Simulation summary

When Y$_6$SbP$_4$ (space group #63) is calculated with r2SCAN, the V/N is 25 Å3/atom.

We ran r2SCAN on Li$_2$AgP$_2$O$_7$ (space group #15) and found that its shortest P–O distance is 1.49 Å, its shortest Li–O distance is 1.90 Å and its shortest Ag–O distance is 2.11 Å.

When CsRbKBi intermetallic (space group #216) is calculated with r2SCAN shifted to the HSE06 gap with spin–orbit coupling, the direct optical absorption coefficient α at λ = 589 nm is 26 per μm and the limiting efficiency of a 0.5-micrometre-thick solar cell based on the direct absorption spectrum is 19.2 %.

We ran r2SCAN on Cr$_3$NiIr$_4$ intermetallic (space group #139) and found that its calculated electronic band gap E$_g$ with SOC included is 0.00 eV.